Calculated properties

Compound & Symmetry & Functional & Result \\
\hline
cubic rubidium lead magnesium fluoride (Rb4PbMg3F12) & Im-3m & r2SCAN & Rb 4p electron count per atom (filled states) 6.0; normalized first moment of the occupied Rb 4p projected density of states about the VBM -8.25 eV; Pb 6s electron count per atom (filled states) 1.8; normalized first moment of the occupied Pb 6s projected density of states about the VBM -3.95 eV; Pb 6p electron count per atom (filled states) 0.7; normalized first moment of the occupied Pb 6p projected density of states about the VBM -4.17 eV \\
monoclinic Sr3AgZn intermetallic & P21/m & r2SCAN & Ag-site Vzz 2.82 ×10²¹ V/m²; quadrupole asymmetry parameter for silver 0.72; Zn-site Vzz -3.42 ×10²¹ V/m²; quadrupole asymmetry parameter for zinc 0.19; magnitude of the Zn quadrupole coupling constant 10.1 MHz; highest pure quadrupole resonance frequency of zinc 3.00 MHz \\